Calculated properties

compound & symmetry & functional & remark & energy relative to the composition-weighted average of Ba$_4$Hg$_2$AsP$_3$ and Ba$_4$Zn$_2$AsP$_3$ in their P1 forms [meV/atom] \\
\hline
Ba4ZnHgAsP3 & P1 & r²SCAN0 & doubtful: it includes the strain energy of another functional's geometry & 8.962 \\